r2SCAN gives La2FePtN [#123] a states at Fermi level with spin-orbit coupling of 0.50 per eV per atom and a cohesive energy with spin-orbit coupling of 5.43 eV/atom. r2SCAN+rVV10 predicts that SiBr2F10 [#14] has an energy above hull of 2 meV/atom, a cohesive energy of 3.18 eV/atom and a density of 3.53 g/cm³. r2SCAN gives Ho2(CO3)3 [I213] a formation energy of -2.5 eV/atom. r2SCAN gives NdFe12B6 [#166] a formation energy of -0.2 eV/atom. r2SCAN+U gives Sr2CoO4 [#12] a nearest neighbours (Co–O) of 1.78 Å and a nearest neighbours (Sr–O) of 2.45 Å. r2SCAN gives Rh5AgGa4 [#123] a formation energy of -0.6 eV/atom. r2SCAN gives HfPd2Pt [#139] a states at Fermi level with spin-orbit coupling of 0.36 per eV per atom. r2SCAN gives CeCu4Hg [F-43m] a magnetic moment of 0.0 μB/atom. r2SCAN predicts that Ca3Pt2Ag [#65] has an absorption of a small sphere in water (400 to 700 nm) of 31 μm²/μm³ and an absorption of a small sphere in water (700 to 1350 nm) of 4.3 μm²/μm³. r2SCAN+rVV10 gives KTaH2Cl8 [P-1] a band centre from the valence band top (filled shells, Cl 3p) of -1.48 eV. r2SCAN+U gives Sr4V4O11 [#6] a mean Bader basin volume (Sr) of 15.7 Å³, a mean Bader basin volume (V) of 8.1 Å³ and a mean Bader basin volume (O) of 12.8 Å³. r2SCAN shifted to the HSE06 gap gives CsRb2Sn2F7 [#12] a refractive index at long wavelengths of 1.60, an electronic permittivity of 2.55, a refractive index at 589 nm of 1.63, a birefringence at long wavelengths of 0.040, a birefringence at 589 nm of 0.049 and a Abbe number of 25. HSE06 predicts that Zn2AsAt [#122] has a calculated least direct gap of 1.61 eV, a calculated band gap with spin-orbit coupling of 1.09 eV and a calculated least direct gap with spin-orbit coupling of 1.09 eV. r2SCAN gives Ti2InN [#166] a states at the Fermi level of 0.59 per eV per atom. r2SCAN gives Sr2MgGa4Al3 [#115] a volume of 22 Å³/atom. r2SCAN+rVV10 shifted to the HSE06 gap predicts that GaPH4Cl4 [#88] has a refractive index at 589 nm (across c) of 1.68 and a refractive index at 589 nm (along c) of 1.71. r2SCAN predicts that Ti8Zn2C3N3 [P-3m1] has a bulk modulus of 185 GPa. r2SCAN predicts that Ca2IrSi2 [#127] has a states at Fermi level with spin-orbit coupling of 0.32 per eV per atom and a cohesive energy with spin-orbit coupling of 4.66 eV/atom. r2SCAN gives YFeIr [#74] a plasma frequency of 3.87 eV, a rms Fermi velocity of 4.26 ×10⁵ m/s, a resistivity times mean free path of 15.0 ×10⁻¹⁶ Ω m², a lowest plasma frequency of 3.78 eV, a highest plasma frequency of 4.00 eV and a resistivity times mean free path along best axis of 13.6 ×10⁻¹⁶ Ω m². r2SCAN predicts that KNa3Cu2P2 [#6] has a hole mass (along b) of 0.56 m_e, a hole mass (at 3° from c) of 1.4 m_e and a hole mass (at 3° from the normal to the bc plane) of 3.5 m_e. r2SCAN gives Sc3InO [#221] a shear modulus of 68.2 GPa, a Young's modulus of 168 GPa, a Poisson ratio of 0.23, a density of 5.06 g/cm³, a hydrostatic bulk modulus of 106 GPa and a universal anisotropy index of 0.04. r2SCAN+rVV10 gives GaAl2Te3 [C2/m] an electrons per atom (filled shells, Ga 4s) of 1.2, a band centre from the valence band top (filled shells, Ga 4s) of -6.17 eV, an electrons per atom (filled shells, Ga 4p) of 1.9, an electrons per atom (filled shells, Al 3p) of 1.9, an electrons per atom (filled shells, Te 5s) of 1.7 and a band centre from the valence band top (filled shells, Te 5s) of -11.13 eV. r2SCAN predicts that Tm2Ni2Al [#71] has a reflectance (450 nm) of 51 %, a reflectance (550 nm) of 53 %, a reflectance (633 nm) of 57 % and a reflectance (650 nm) of 57 %. r2SCAN predicts that Zr2NiGeSi [#12] has a quadrupole coupling size (Ge) of 49.2 MHz, a highest NQR line (Ge) of 8.16 MHz, a field gradient Vzz (Si) of 2.26 ×10²¹ V/m² and a field gradient's asymmetry (Si) of 0.06.